Calculated properties

According to r2SCAN+D4, the (100) facet of H₂TeO₄ (metatelluric acid) in P2₁/c has a surface energy of 0.22 J/m².